Calculated properties

r2SCAN, calibrated gives YFe$_{2}$Ge$_{2}$ in #139 (element: Fe) a Fe-57 chemical isomer shift of 0.37 mm/s.